At the r²SCAN+rVV10 level, a vacuum-separated ZrO₂ (111) slab containing 5 cation layers and constructed from the monoclinic structure (space group P21/c) (at +3% biaxial strain, bare) (remark: not checked against measurements; the k-mesh can miss a band edge) shows a mean IE of the two faces of 7.02 eV, a mean of the top- and bottom-surface EAs of 2.83 eV and a calculated bandgap energy (counting any surface states) of 4.19 eV.